Computed values

Task: estimate the r2SCAN+rVV10 result for NaReH2Cl8 (#2).
Answer: electron effective mass for density of states calculations 7.4 m₀, Nc at 300 K 5e+20 cm^-3, energy difference from the first conduction band to the next with the same spin 0.70 eV, hole effective mass 2.7 m₀, mdh* 6.3 m₀ and 300 K effective density of valence-band states NV 3.9e+20 cm^-3

Q: What does r2SCAN+rVV10 give for CeInTe2 (#166)?
A: The heat of formation is -1.14 eV atom⁻¹.

Q: What does r²SCAN give for PdIrTeO6 (P-31c)?
A: The atomic volume is 11.7 Å3/atom.

Q: What does r²SCAN give for Be2SnGeAs4 (#82)?
A: The shear modulus μ is 51.4 GPa, the Young's modulus is 125 GPa, the Poisson's ratio σ is 0.21, the mass density is 5.03 g/cm^3, the inverse volume compressibility is 71.9 GPa and the elastic anisotropy index Aᵁ is 0.31.